Simulation summary

Calculations on Pb on Mg's site in MgO (Fm-3m) (charge +1, spin 1/2, about Oh symmetry, nucleus: Mg with 6 O at 2.03 to 2.11 Å, 4.27 Å from the atom with the most spin, mean of 6 alike) with PBEsol on HSE06 geometries yield a CQ(²⁵Mg) of -3.31 MHz and a ∫(ρ↑ − ρ↓) dV over the atom's Voronoi cell of 0.008 electrons.